{"compound": "Ba2LuWO6", "space_group": "P4/mmm", "system": "-1% uniaxial strain along [100]", "method": "PBEsol", "density of electronic states g(E) within roughly 0.2 eV on either side of the Fermi level [states/eV per atom]": 0.277, "strain energy per atom [meV atom⁻¹]": 1.465, "σ_uniaxial (tensile > 0) [GPa]": -2.963}